Task: estimate the r2SCAN meta-GGA result for Y<sub>2</sub>Cu<sub>2</sub>Se (P-6m2) (cell parameters taken from Y<sub>2</sub>Cu<sub>2</sub>Te).
Answer: density of states within about 0.2 eV of the Fermi energy 0.560 states/eV per atom

Q: What does vdW-DF-C09 give for Ta<sub>2</sub>Nb<sub>2</sub>VC<sub>5</sub> (R3m) ((0001) biaxial strain, ε = -0.75%)?
A: The density of states within about 0.2 eV of the Fermi energy is 0.390 states/eV per atom.

Task: estimate the r2SCAN meta-GGA result for ordered Sn<sub>0.5</sub>Ge<sub>0.5</sub>Pb<sub>4</sub> (Imm2).
Answer: density of states within about 0.2 eV of the Fermi energy 0.231 states/eV per atom

Task: estimate the HSE06 hybrid DFT result for In<sub>3</sub>As<sub>2</sub>Sb (P-3m1) (-2.4% strain applied along the [0001] axis).
Answer: density of states within about 0.2 eV of the Fermi energy 0.361 states/eV per atom

Q: What does DFT (PBEsol) give for Ni<sub>2</sub>AgIr<sub>4</sub> (Imm2)?
A: The density of states within about 0.2 eV of the Fermi energy is 1.172 states/eV per atom.

Task: estimate the DFT (PBEsol) result for Fe3GeO4 (I-42m) (on the lattice of Cu3GeO4).
Answer: density of states within about 0.2 eV of the Fermi energy 0.815 states/eV per atom, spin polarization ratio near the Fermi energy -92.42 % and maximum spin magnetic moment on a single atom 3.164 μ_B

Task: estimate the r2SCAN meta-GGA result for Nb<sub>4</sub>VRh<sub>5</sub> (P4/mmm) ((001) biaxial strain, ε = -1.5%).
Answer: density of states within about 0.2 eV of the Fermi energy 0.856 states/eV per atom and average in-plane stress (tensile positive) -5.843 GPa

Q: What does LAK give for CrRu<sub>3</sub> (Pm-3m) (+1.6% strain applied along the [001] axis)?
A: The density of states within about 0.2 eV of the Fermi energy is 1.057 states/eV per atom, the mean Fermi velocity ⟨v<sub>F</sub>⟩ is 4.443 10⁵ m/s, the E(ε) − E(0) is 2.602 meV/atom and the axial stress under uniaxial loading (tensile positive) is 3.950 GPa.